r2SCAN+rVV10 run on hydroxylated m-ZrO2(-111) slab with 4.5 bridge-bonded OH per nm² of surface, surface O atom (bonded to H and Zr, and to Si of the adsorbate; 0.1 Å above the adsorbate-free surface's top heavy atom) beside intact adsorbed SiH2I2, coverage 0.75 per nm² (remark: at best metastable, as a reacted form is lower; a bond of the surface opens) finished: internuclear distance of the oxygen-hydrogen bond = 0.97 angstrom, internuclear distance of the oxygen-zirconium bond = 2.21 angstrom, O–Si(ads) bond length = 1.78 angstrom
r2SCAN+rVV10 run on hydroxylated m-HfO2(001) slab with 7.6 bridge-bonded OH per nm² of surface, surface O atom (bonded to H and 2 Hf, and to Al of the adsorbate; 0.1 Å above the adsorbate-free surface's top heavy atom) beside the adsorbed product of the step O-H* + AlMe2Cl → O-AlMeCl* + CH4, coverage 0.95 per nm² (remark: the product may have lower forms) finished: internuclear distance of the oxygen-hydrogen bond = 0.96 angstrom, d_min(O–Hf) = 2.17 angstrom, max. O-Hf bond distance = 2.31 angstrom, O–Al(ads) bond length = 1.98 angstrom
r2SCAN+rVV10 run on hydroxylated α-Al2O3 (0001) facet with bridge-bonded OH at a surface concentration of 15.3/nm², surface O atom (bonded to H and 2 Al, and to Al of the adsorbate; donating 2 H bonds to O; 0.1 Å above the adsorbate-free surface's top heavy atom) beside the adsorbed product of the step O-AlEt2* + O3 → O-AlEt(CH2CH2-OOOH)* (earlier: AlEt3 monomer binds at O-H and loses Et as C2H6), coverage 0.73 per nm² (remark: the product may have lower forms) finished: internuclear distance of the oxygen-hydrogen bond = 0.99 angstrom, d_min(O–Al) = 1.87 angstrom, max. O-Al bond distance = 2.08 angstrom, O–Al(ads) bond length = 2.05 angstrom, d_min(H···O) as H-bond donor = 1.94 angstrom